Simulation summary

Crystal	Symmetry	System	Method	Remark	Result
BaMgHg2Al2	P-3m1, #164	-	DFT-HSE06	-	calculated bandgap 0.00 eV
YGaO3	R32, #155	-	DFT-PBEsol	without LO-TO splitting	maximum zone-center phonon frequency (no LO-TO splitting) 630 cm^-1
VCr3W2	Amm2	-	DFT-HSE06	-	calculated bandgap 0.00 eV
OsRuFe2P8	C2/m, #12	[001] axis strained uniaxially by -1%	DFT-r2SCAN	without LO-TO splitting	maximum zone-center phonon frequency (no LO-TO splitting) 511 cm^-1